Computed values

Sn2Ta (I4/mcm) was studied in r2SCAN, where its ΔEf equals 0.04 eV atom⁻¹. Ti2HgI4 (C2/m) was studied in PBEsol, where its ΔEf equals -0.79 eV atom⁻¹. Within r2SCAN, GaCu4Zr (F-43m) is found to have a ΔEf of -0.15 eV atom⁻¹. Within optB86b-vdW, LiIn3As2Te2 (P-4m2) (remark: doubtful: it includes the strain energy of another functional's geometry) is found to have a ΔEf of -0.38 eV atom⁻¹. Ta2W3IrAl2 (P4mm) was studied in HSE06 (remark: doubtful: it includes the strain energy of another functional's geometry), where its ΔEf equals -0.16 eV atom⁻¹. FeV2NbTi2 (C2/m) was studied in RPA@r2SCAN, where its ΔEf equals -0.04 eV atom⁻¹. Zn4BeSe4Te (Cm) was studied in r2SCAN, where its ΔEf equals -0.77 eV atom⁻¹. Ge6SiC (P3m1) was studied in PET-OMAD-S (machine-learned potential), where its ΔEf equals 0.31 eV atom⁻¹. Within PBEsol, MgCu2Zn (P4/mmm) is found to have a ΔEf of -0.07 eV atom⁻¹. Within PET-OMAD-S (machine-learned potential), In4TeN3 (Pm-3m) is found to have a ΔEf of 0.83 eV atom⁻¹. Within LDA, CdNaPO4 (I-4) is found to have a ΔEf of -2.18 eV atom⁻¹. Within SOGGA, ordered Ga0.2In0.8P0.4As0.6 (Imm2) is found to have a ΔEf of -0.17 eV atom⁻¹.